DFT results

CuAlF4 (P21/c, no. 14) by HSE06 → computed direct gap Eg^dir 3.91 eV
Mn2InN (Cmcm, no. 63) by r2SCAN → shear modulus μ 32 GPa, E-modulus 82 GPa
CaMnO3 (Pnma, no. 62), (121) face by r2SCAN → surface energy γ 1.3 J m⁻²
Ti7Si16TeO48 (P2, no. 3), (100) face by r2SCAN → surface energy γ 0.6 J m⁻²
PdAu17In36 (P4/mmm, no. 123), interstitial H atom (H_i) by r2SCAN → Eb of one added H atom -0.73 eV, volume change on inserting one H atom 2.2 Å3, net spin moment change of the simulation cell after inserting one hydrogen atom 0.00 μ_B
MgZn2Be2Te5 (P-4m2, no. 115), interstitial H atom (H_i) by r2SCAN, against HSE06's band edges → position of the defect's donor level below E_CBM 1.78 eV, energy of the defect's acceptor level (E_VBM = 0) 0.67 eV, energy separation between the deepest defect level and the nearest band edge 0.67 eV, formation energy of H_i⁺ at the VBM relative to H2 gas 1.44 eV
Mn4Co5Sb4 (I4/m, no. 87) by r2SCAN → bulk modulus 54 GPa
Sr2Bi3FeO12 (P-1, no. 2) by r2SCAN → net magnetic moment μ 0.0 μ_B/atom
Al3SbP2 (I-4m2) by r2SCAN+rVV10 → atomic volume 23 Å³/atom
KSc(CO3)2 (R-3c) by HSE06 → computed energy band gap 5.8 eV
Mn5Ge2 (Ibam, no. 72) by r2SCAN → largest atom-resolved magnetic moment 3.77 μ_B, magnetization 0.28 T, spin polarization ratio at the Fermi energy (absolute value) 14 %, energy of the lowest non-ferromagnetic order relative to the ferromagnetic state -115 meV per magnetic atom; vs experiment: Mn5Ge2 (κ): ordered moment 2.18 μB (for Mn, first Mn sublattice); Mn5Ge2 (κ, low-temperature phase): saturation moment per atom 0.14 μB (100 K, N-type ferrimagnet, compensation point 395 K)
chalcopyrite-type BeSiP2, compare: mixture by PBEsol → GGA-PBEsol atomic volume 16.47 Å³/atom, energy of formation ΔEf (GGA-PBEsol) -0.387 eV atom⁻¹
SrAl2Te4 (I422), (100) surface by r2SCAN → surface energy γ 0.2 J m⁻²
Mg3Ni4P4 (Immm, no. 71) by r2SCAN → computed energy band gap 0.0 eV
Ba2HfSe4 (Cmce, no. 64) by r2SCAN+rVV10 → volumetric mass density 5.93 g cm⁻³, signed distance to the hull of all other phases (positive above) 38 meV atom⁻¹, E_coh 5.18 eV atom⁻¹
RhBO3 (R-3c, no. 167) by r2SCAN → volumetric mass density 5.96 g cm⁻³, signed distance to the hull of all other phases (positive above) -39 meV atom⁻¹, E_coh 5.79 eV atom⁻¹
Ba4LaSbSe4 (I4/m, no. 87), neutral Se-site vacancy (V_Se) by r2SCAN+rVV10 → ΔM_tot per vacancy 1.01 μ_B
Li2CaSiO4 (I-42m, no. 121) by PBEsol, at the ground state's structure → predicted Ce³⁺ 5d level position below the host CBM 1.45 eV
Al4TaN5 (P3m1, no. 156), (11-20) face by r2SCAN → ionization potential 4.0 eV
Th5N6F2 (R-3m, no. 166) by r2SCAN → formation energy -2.4 eV atom⁻¹
Ta3C2 (R-3m, no. 166) by r2SCAN → formation energy -0.7 eV atom⁻¹
RhZnAl2 (Cmme, no. 67), (110) face by r2SCAN → surface energy γ 0.8 J m⁻²
BeGaPSe (R3m, no. 160) by HSE06+D3 → atomic volume 18 Å³/atom
Bi8W7Se8S18 (P3, no. 143), non-spin-polarized by r2SCAN+rVV10 → formation energy -0.7 eV atom⁻¹